Computed values

Ga$_{2}$TeSe (R3m), 2D sheet, thickness of 3 layers / PBE+D3(BJ) (remark: doubtful) / electron affinity (EA): 3.90 eV
NaBiF₆ (sodium hexafluorobismuthate) (Fm-3m), (001) facet, 8.6 Å film / PBEsol / electron affinity (EA): 6.96 eV
ScBiSb$_{2}$Te$_{6}$, 2D sheet / HSE06 (remark: doubtful) / electron affinity (EA): 4.46 eV
HfSSe (P3m1), sheet, 3 layers / HSE06@PBE / electron affinity (EA): 4.71 eV
InGa$_{2}$PAs$_{2}$ (P3m1), (11$\bar{2}$0) surface plane, film thickness 10.3 Å / RPBE / electron affinity (EA): 3.89 eV
InBP2 (R3m), (11-20) surface, 3.7 Å film / RPBE / electron affinity (EA): 3.95 eV
CsCl-type caesium bromide (Pm$\bar{3}$m), (110) surface plane, film thickness 12.0 Å / SCAN / electron affinity (EA): 0.75 eV
ditantalum pentoxide (Ta$_{2}$O$_{5}$) (Cmmm), (010) surface plane, film thickness 6.6 Å / vdW-DF-cx / electron affinity (EA): 3.77 eV [experimental value: Ta2O5 (phase not stated): electron affinity = 3.3 eV]
MoSeTe (P$\bar{3}$m1), 2D sheet, 1 layer thick / PBE+D3(BJ) (remark: doubtful) / electron affinity (EA): 3.38 eV
elemental silicon (Si) (Ia$\bar{3}$), (110) surface plane, H-capped slab of thickness 4.7 Å / PBEsol / electron affinity (EA): 3.01 eV
SrPbCl$_{4}$, slab cut parallel to the (11$\bar{2}$0) plane, t$_{film}$ ≈ 8 Å, surface ∥ parent {110}_cubic / LDA / electron affinity (EA): 3.07 eV
InGa2AlSb4 (R3m), (11-20) surface, 6.6 Å film / r2SCAN+rVV10 / electron affinity (EA): 4.64 eV
BiSbSeTe2 (R3m), sheet, 2 layers / HSE06@PBE (remark: doubtful) / electron affinity (EA): 4.23 eV
Mg$_{2}$SSe (P4/mmm), (110) surface plane, film thickness 8.0 Å / LDA / electron affinity (EA): 3.46 eV
GaAl2PAs2 (Imm2), (010) surface, 6.0 Å film / PBE+D3(BJ) / electron affinity (EA): 4.89 eV
In$_{2}$PAs (R3m), (11$\bar{2}$0) surface plane, film thickness 6.3 Å / PBEsol / electron affinity (EA): 4.61 eV
InGaS$_{2}$ (P$\bar{3}$m1), 2D sheet, 1 layer thick / PBEsol+D3(BJ) (remark: doubtful) / electron affinity (EA): 4.46 eV
α-quartz silicon(IV) oxide, (0001) surface plane, film thickness 9.1 Å / PBEsol / electron affinity (EA): 4.69 eV [experimental value: SiO2 (amorphous): electron affinity = 0.9 eV (298 K)]
Sn$_{4}$Se$_{5}$S$_{3}$ (Cm), 2D sheet, thickness of 2 layers / PBE+D3(BJ) (remark: doubtful) / electron affinity (EA): 5.33 eV
MgCdSTe (R3m), (11-20) surface, 6.5 Å film / r2SCAN / electron affinity (EA): 3.57 eV
Al$_{6}$C$_{3}$SeS$_{2}$ (P31m), (10$\bar{1}$0) surface plane, film thickness 10.4 Å / PBEsol / electron affinity (EA): 3.31 eV
caesium triiodide (CsI$_{3}$) (Pnma), (001) surface plane, film thickness 5.2 Å / MS2 / electron affinity (EA): 3.92 eV
CaCdGeP$_{2}$ (P6$_{3}$mc), (11$\bar{2}$0) surface plane, film thickness 7.9 Å / PBE / electron affinity (EA): 4.55 eV
TlGaSSe, neutral vacant selenium site in a sheet, calculated in a cell of 36 atoms / SCAN (remark: doubtful) / electron affinity (EA): 4.74 eV